Calculated properties

Task: estimate the hybrid DFT (HSE06) result for ordered LaP0.8Sb0.2 [C2/m].
Answer: DOS near EF (about ±0.4 eV) 0.077 states/eV per atom

Task: estimate the hybrid DFT (HSE06) result for Ta2MoCN2 [Pm].
Answer: DOS near EF (about ±0.4 eV) 0.141 states/eV per atom

Q: What does r2SCAN+rVV10 give for W2VSnS8 [Imm2]?
A: The DOS near EF (about ±0.4 eV) is 0.211 states/eV per atom, the spin polarization near EF is 34.11 % and the maximum local spin moment is 1.248 Bohr magnetons.

Q: What does hybrid DFT (HSE06) give for Ti4SiBi2 [I4/mcm]?
A: The DOS near EF (about ±0.4 eV) is 0.710 states/eV per atom.

Task: estimate the DFT (r2SCAN) result for Sr3Zr2RuO9 [P4/mmm].
Answer: DOS near EF (about ±0.4 eV) 0.134 states/eV per atom, spin polarization near EF -82.06 % and maximum local spin moment 1.265 Bohr magnetons

Q: What does HISS give for a neutral Ir antisite on the Ta site (Ir_Ta) in Ta2IrAl3 [P63/mmc] (36-atom cell)?
A: The DOS near EF (about ±0.4 eV) is 0.362 states/eV per atom.

Task: estimate the DFT (r2SCAN) result for a neutral Ni vacancy (site 4 of 4) in La3YNi8 [Cm] (36-atom cell).
Answer: DOS near EF (about ±0.4 eV) 0.661 states/eV per atom

Task: estimate the OFR2 result for MgHf5Ir6 [Immm].
Answer: DOS near EF (about ±0.4 eV) 0.579 states/eV per atom